[an optimally tuned hybrid (PBE-based)] KCN in C2, no. 5: theoretical excess of the least direct gap over the band gap, by the optimally tuned hybrid = 0.00 eV, tuned share of exact exchange at short range = 39.4 %, spread of the Wannier function that it's tuned on = 2.77 Å²
[an optimally tuned hybrid (PBE-based)] alpha-quartz SiO2 in P3221: theoretical excess of the least direct gap over the band gap, by the optimally tuned hybrid = 0.30 eV, tuned share of exact exchange at short range = 39.1 %, spread of the Wannier function that it's tuned on = 1.24 Å²
[an optimally tuned hybrid (PBE-based, with a spin-orbit correction)] InCdMgCuSe4 in I-4, no. 82: theoretical excess of the least direct gap over the band gap, by the optimally tuned hybrid = 0.00 eV
[an optimally tuned hybrid (PBE-based, with a spin-orbit correction)] CaLuAgTe3 in R3m: theoretical excess of the least direct gap over the band gap, by the optimally tuned hybrid = 1.04 eV
[an optimally tuned hybrid (PBE-based, with a spin-orbit correction)] TaLa2LiO6 in P21/c, no. 14: theoretical excess of the least direct gap over the band gap, by the optimally tuned hybrid = 0.00 eV
[an optimally tuned hybrid (PBE-based)] orthorhombic BeSiN2: theoretical excess of the least direct gap over the band gap, by the optimally tuned hybrid = 0.17 eV, tuned share of exact exchange at short range = 29.8 %, spread of the Wannier function that it's tuned on = 1.22 Å²
[an optimally tuned hybrid (PBE-based, with a spin-orbit correction)] NbSbO4 in Pna21, no. 33: theoretical excess of the least direct gap over the band gap, by the optimally tuned hybrid = 0.19 eV
[an optimally tuned hybrid (PBE-based, with a spin-orbit correction)] dolomite-type MgSnB2O6: theoretical excess of the least direct gap over the band gap, by the optimally tuned hybrid = 0.08 eV
[an optimally tuned hybrid (PBE-based, with a spin-orbit correction)] BaO in P42/mmc, no. 131: theoretical excess of the least direct gap over the band gap, by the optimally tuned hybrid = 0.39 eV
[an optimally tuned hybrid (PBE-based, with a spin-orbit correction)] LiLuScTaO6 in Pm: theoretical excess of the least direct gap over the band gap, by the optimally tuned hybrid = 0.00 eV
[an optimally tuned hybrid (PBE-based, with a spin-orbit correction)] ZrSn2O4 in I4/mmm: theoretical excess of the least direct gap over the band gap, by the optimally tuned hybrid = 0.31 eV
[an optimally tuned hybrid (PBE-based, with a spin-orbit correction)] perovskite PbCaO3: theoretical excess of the least direct gap over the band gap, by the optimally tuned hybrid = 0.00 eV